Simulation summary

[r2SCAN+rVV10] a free-standing (100) film of 7 cation layers cut from tetragonal (P42/nmc) ZrO2, indexed on a 3.6 × 3.6 × 5.2 Å cell, bare (remark: not checked against measurements; the k-mesh can miss a band edge): Eea relative to the bulk conduction-band edge (mean of both sides) = 1.55 eV
[DFT-r2SCAN] Si [#227], γ-line for a rigid shift of 1/2[110] on the (001) plane, d = 1.36 Å between the atomic planes on either side of the cut (remark: not checked against measurements): unstable stacking fault energy γ_usf with relaxation only normal to the slip plane = 3029 mJ/m², position of the unstable stacking fault as a fraction of the slip vector (normal relaxation only) = 0.5, maximum restoring stress, relaxation along the plane normal only = 26.17 GPa
[PBEsol at r2SCAN's lattice] 4H-SiC [#186], N(C)-B(Si) pair, 4H, q = 0, point group C3v: interatomic distance d_B–C from the defect B, averaged over 3 adjacent C atoms = 1.660 Å, interatomic distance d_N–Si from the defect N, averaged over 3 adjacent Si atoms = 1.818 Å
[optB88-vdW//rev-vdW-DF2] OH adsorbed on Mo(110) precovered with 1.7 PhEt per nm², 1.75 nm² cell, PhEt: ethylbenzene (remark: the same calculation in rev-vdW-DF2 missed its lab check on clean surfaces; the search may have missed a lower arrangement of the layer): E_form using H₂O gas and H₂ gas as references = -1.30 eV